First-principles data

According to PBEsol on HSE06 geometries, Be on Si's site next to P on Si's site in 4H-SiC (P63mc) (4H polytype, charge 0, spin 1/2, on the hexagonal site of Si and the quasi-cubic site of Si, about C1 symmetry, nucleus: Si with 4 C at 1.86 to 1.90 Å, 1.86 Å from the atom with the most spin, the highest in isotropic coupling's size of 3 such) (remark: the isotropic part lacks core polarization) has a ²⁹Si a_iso of 18.1 MHz and a b(²⁹Si) (A∥ = a + 2b) of -0.99 MHz.